bare Mo(110), reaction MoOCl4 → MoCl4* + O* at a full inhibitor layer of butanal (bound by butanal → C4H7O* + ½ H2; 5.9 per nm²), 1.54 nm² cell by rev-vdW-DF2//r2SCAN+rVV10 (remark: not checked against measurements; an unconfirmed saddle; its electronic state is in doubt; the adsorbed precursor is ionized, so this holds only at about one per cell) => activation barrier (from the adsorbed state) 2.29 eV
clean (10-10) face of GaN, reaction NH3(g) → NH2* + H* (dissociative adsorption; NH2 goes to the Ga atom and H to the N atom) at two bonded surface atoms (bare Ga and bare N), 1.32 nm² supercell by RPBE//r2SCAN+rVV10 (remark: r2SCAN+rVV10 missed its lab check on barriers) => activation barrier (from the adsorbed state) 0.81 eV, transition-state energy (relative to the separated reactants) -0.24 eV